First-principles data

thortveitite-type In2O7Si2 by DFT-r2SCAN -> Frohlich binding (hole) 463 meV, Frohlich binding (electron) 120 meV
Mg2OS (Pmmn) by DFT-r2SCAN -> Frohlich binding (hole) 202 meV, Frohlich binding (electron) 114 meV
ordered Cd0.75Zn0.25Se (P-43m) by DFT-r2SCAN -> Frohlich binding (hole) 27 meV, Frohlich binding (electron) 10 meV
aluminate sodalite Al6Cd4O12Te by DFT-r2SCAN -> Frohlich binding (hole) 555 meV, Frohlich binding (electron) 84 meV
cooperite (PtS) by DFT-r2SCAN -> Frohlich binding (hole) 3 meV, Frohlich binding (electron) 3 meV
ordered Mg0.5Cd0.5O (R-3m) by DFT-r2SCAN -> Frohlich binding (hole) 229 meV, Frohlich binding (electron) 84 meV
Pr2Be2GeO7 (P-421m) by DFT-r2SCAN -> Frohlich binding (hole) 372 meV, Frohlich binding (electron) 134 meV
ordered Ga0.875Al0.125Sb (F-43m) by DFT-r2SCAN -> Frohlich binding (hole) 2 meV, Frohlich binding (electron) 1 meV
CdP2Sn chalcopyrite by DFT-r2SCAN -> Frohlich binding (hole) 8 meV, Frohlich binding (electron) 4 meV
BaO8P2Si (C2/m) by DFT-r2SCAN -> Frohlich binding (hole) 396 meV, Frohlich binding (electron) 177 meV
Al2Se4Sr (Cccm) by DFT-r2SCAN -> Frohlich binding (hole) 51 meV, Frohlich binding (electron) 41 meV
As2BaSi2 (P42mc) by DFT-r2SCAN -> Frohlich binding (hole) 8 meV, Frohlich binding (electron) 14 meV